formula; space group; case; functional; result
Ca0.25Sr0.75SiO3; P-1, No. 2; random solid solution; r²SCAN; "ΔH_mix 2.9 meV per atom; interaction parameter Ω 0.078 eV per shared site; ρ 3.66 g/cc; relative excess volume V^E/V_Vegard 0.1 %"
Sc0.25Cr0.75N; Fm-3m, No. 225; random solid solution; r²SCAN; "ΔH_mix 19.2 meV per atom; interaction parameter Ω 0.205 eV per shared site; ρ 5.63 g/cc; relative excess volume V^E/V_Vegard 0.1 %"
Fe0.75Pb0.25Pt3; Pm-3m; random alloy; r²SCAN; "ΔH_mix 20.8 meV per atom; interaction parameter Ω 0.443 eV per shared site; ρ 18.41 g/cc; relative excess volume V^E/V_Vegard 0.4 %"
Fe0.5Mn0.5B4; Pnnm; random alloy; r²SCAN; "ΔH_mix 3.4 meV per atom; interaction parameter Ω 0.067 eV per shared site; net spin magnetic moment per atom 0.00 μB/atom; ρ 4.58 g/cc; relative excess volume V^E/V_Vegard 0.0 %"